Formula & Space group & Functional & Remark & Formation enthalpy [eV/atom] & observed \\
\hline
Ag$_3$TaSe$_4$ (silver tantalum selenide) & P$\bar{4}$3m, No. 215 & rMS-RPBEl & - & -0.40 & - \\
MoRhCu$_4$ intermetallic & F$\bar{4}$3m, No. 216 & HSE06 hybrid DFT & - & 0.20 & - \\
ScNiZn4 & P-6m2 & SCAN & doubtful: it includes the strain energy of another functional's geometry & -0.35 & - \\
SrMg$_2$Zn$_2$Ga$_2$ intermetallic & R$\bar{3}$m, No. 166 & optB88-vdW & doubtful: it includes the strain energy of another functional's geometry & -0.32 & - \\
Au$_8$MnCu$_3$ intermetallic & C2/m, No. 12 & HSE06 hybrid DFT & - & -0.12 & - \\
ordered Si$_{0.375}$Ge$_{0.625}$ & P$\bar{4}$3m, No. 215 & PET-OMat-S (machine-learned potential) & - & 0.02 & - \\
ordered AuSn$_{0.75}$Ge$_{0.25}$As & P1, No. 1 & r2SCAN+D3(BJ)-ATM & - & -0.09 & - \\
Pd5Sn7 & I4mm & SevenNet-l3i5 (machine-learned potential) & - & -0.44 & - \\
Hf$_8$Fe$_3$Ni intermetallic & P422, No. 89 & HSE06 hybrid DFT & - & 0.13 & - \\
MoCu$_3$ intermetallic & P6$_3$/mmc, No. 194 & r2SCAN meta-GGA & - & 0.36 & - \\
MgMoCu$_2$ intermetallic & P4/mmm, No. 123 & HSE06 hybrid DFT & doubtful: it includes the strain energy of another functional's geometry & 0.19 & - \\
Y$_2$AgO$_2$ (yttrium silver oxide) & I4/mmm, No. 139 & r2SCAN meta-GGA & - & -2.66 & - \\
In$_2$TeSeH$_2$ & P$\bar{6}$m2, No. 187 & DFT-LDA & - & 0.10 & - \\
Mn$_3$B$_4$ (manganese boride) & Immm, No. 71 & DFT (PBEsol) & - & -0.46 & formation enthalpy = -236.4 kJ/mol, or -0.35 eV/atom (orthorhombic, 298 K) \\
Au$_4$In$_7$Pd intermetallic & P$\bar{4}$3m, No. 215 & MS-PBEl & - & -0.26 & - \\
Cd$_4$SnTe$_5$ (cadmium tin telluride) & R3m, No. 160 & DFT (PBEsol) & - & -0.28 & - \\
BaCaGeS4 & P21/m & r2SCAN+D3(BJ)-ATM & - & -1.73 & - \\
ZnGePSb & Cc & PET-OMat-S (machine-learned potential) & - & -0.09 & - \\
SrBa$_2$PbTeSe$_3$ & Pm, No. 6 & HSE06 hybrid DFT & - & -1.77 & - \\
PtAg$_5$ intermetallic & P4/mmm, No. 123 & mBEEF & - & 0.02 & - \\
CaPtCu$_2$ intermetallic & R3m, No. 160 & r2SCAN meta-GGA & - & -0.39 & - \\
MgZnY4Sc2N2 & I4/mmm & HSE06 hybrid DFT & - & -0.89 & - \\
La$_4$Zr$_4$BiPb$_3$ intermetallic & I4mm, No. 107 & HSE06 hybrid DFT & - & -0.58 & - \\
CdIn$_2$SnO$_6$ (cadmium indium tin oxide) & R$\bar{3}$, No. 148 & DFT (PBEsol) & - & -1.52 & - \\